Computed values

[transition-state theory on r²SCAN+rVV10] amorphous SiO2 with 4.1 OH per nm², reaction WF6 → WF5* + F* at a full inhibitor layer of bis(dimethylamino)dimethylsilane (bound by SiMe2(NMe2)2 + H* → SiC4H12N* + C2H7N; 2.1 per nm²), less one molecule per cell,, 1.45 nm² cell, gas at 10 Pa (remark: not checked against measurements; a product has no bond to the surface, and might desorb; one patch of a glass that a learned potential made; the reference layer relaxed to a lower form; the slab has a lower form; with estimated vibrations): log10 of the net rate per site in s⁻¹ at 250 °C, ignoring competing reactions = -13.2, log10 of the net rate per site in s⁻¹ at 400 °C, ignoring competing reactions = -10.5, log10 of the net rate per site in s⁻¹ at 550 °C, ignoring competing reactions = -9.1